First-principles data

r²SCAN+SOC gives the Au_Ag defect in gamma-CuTi-type ZrAg (1 of 16 replaced) (remark: doubtful: it includes the strain energy of another functional's geometry) a substitution energy of -1.05 eV.
r2SCAN gives a neutral S vacancy (next to 2 Ag, 1 As and 1 Hg) in AgHgAsS3 (Cc) (36-atom cell) a mean outward shift of the defect site's first shell of neighbours of -0.304 Å and a largest shift of a host atom of 1.162 Å.
PBEsol gives the (100) facet of RuS2 (ruthenium disulfide) (Pnnm) (9.0 Å slab) a work function of 5.01 eV.
PBEsol gives a (110)-oriented CsCl-type CoFe surface (15.8 Å slab) a work function of 4.98 eV.
SevenNet-l3i5 (machine-learned potential) predicts that a neutral Sb vacancy (site 2 of 6) in GaAlSb2 (P3m1) (36-atom cell, from the pure elements) has a formation energy of 2.32 eV.
PBE predicts that a (11-20)-oriented BaPbSSe surface (R3m) (4.5 Å slab) has a surface energy of 0.28 J/m².
PBE+D3(BJ) predicts that a neutral Ba interstitial in Ba3SrSi8 (R32) (24-atom cell, from the pure elements) (remark: doubtful: it includes the strain energy of another functional's geometry) has a formation energy of 3.68 eV.
LDA gives Hf3S3Te2Se (C2/m) (remark: doubtful: it includes the strain energy of another functional's geometry) an energy of mixing from HfSSe and HfSTe in the P-3m1 structure of 5.844 meV/atom.
PET-MAD-S 1.6 (machine-learned potential) predicts that Hf3Nb5C5N3 (Amm2) has a bulk modulus of 259 GPa.
PET-OMat-S (machine-learned potential) predicts that the Co_Si defect (next to 3 Si and 1 Sn) in SnSi3 (R3m) (1 of 21 replaced) has a substitution energy of 1.40 eV.
WC predicts that LaS (lanthanum monosulfide) (I4/mmm) has a calculated band gap of 0.00 eV. When LaS (Fm-3m) is measured, the band gap is 0 eV (a metal, no gap).
SCAN predicts that CoPt2NiSi4 (Pm) (under +0.5% of biaxial strain in the (001) plane (on the ordered crystal's own axes)) has a density of states within about 0.4 eV of the Fermi level of 0.255 states/eV per atom.
PBEsol predicts that the V_N^0 defect (next to 6 Zr) in ZrTiN2 (R-3m) (calculated in a cell of 32 atoms) has a mean outward shift of the defect site's first shell of neighbours of 0.041 Å and a largest shift of a host atom of 0.041 Å.
PBE gives Zr4CN3 (Cmmm) a density of states within about 0.4 eV of the Fermi level of 0.296 states/eV per atom.
PBEsol predicts that a neutral Ti vacancy (site 1 of 3) in Ti3MoSi4 (Pmmm) (under -1.5% of biaxial strain in the (010) plane (on the ordered crystal's own axes), 32-atom cell) has a mean outward shift of the defect site's first shell of neighbours of -0.051 Å and a largest shift of a host atom of 0.151 Å.
PET-OMat-S (machine-learned potential) gives the (11-20) surface of AgCrSeTe (R3m) (3.8 Å film) a surface energy of 0.27 J/m².
LDA predicts that the V_Sn^0 defect (site 1 of 2) in Sn2GeSiO8 (Cmm2) (calculated in a cell of 24 atoms) (remark: doubtful: the moment doesn't fit the electron count, so bands are partly filled on this k-mesh) has a net spin moment of the cell of 3.758 μB and a largest spin moment on one atom of 0.435 μB.
MS2 gives Ca6SiCO2 (Fm-3m) (remark: doubtful: it includes the strain energy of another functional's geometry) an energy of mixing from Ca3SiO and Ca3CO in the Pm-3m structure of 14.26 meV/atom.
PBE gives a (10-11)-oriented CdAl4 surface (R-3m) (5.0 Å slab) a surface energy of 0.65 J/m².
vdW-DF-cx predicts that a sheet of ZrSnSe4 (P2/m) (1 layer) (remark: doubtful: it includes the strain energy of another functional's geometry) has a formation energy of -0.76 eV per atom.
PET-OMAD-S (machine-learned potential) predicts that Pb4Se3S (Pm-3m) has a bulk modulus of 49 GPa.
PBE0@PBE predicts that a nanosheet of GeH (germanium monohydride) (P-3m1) (thickness of 3 layers) has an ionization energy of 5.55 eV.
PBE predicts that a (10-11)-oriented NaIn2 surface (P6/mmm) (11.1 Å slab) has a mean distance to the nearest neighbour of 3.106 Å, a distance between the film's outermost nuclei of 8.985 Å and a shortest distance between two atoms of 2.952 Å.
revPBE+D3(BJ) predicts that wurtzite aluminum nitride (ε_biaxial = +1%, strain plane (0001)) has a calculated widest gap near the Fermi level of 4.193 eV and a calculated gap between filled and empty levels of 4.193 eV. Experimentally, unstrained AlN (hexagonal, P63mc) has a band gap of 6.0 eV.